First-principles data

Crystal; Space group; Method; Formation energy [eV/atom]
Cu7Zn; P2/m; DFT (PBEsol); 0.0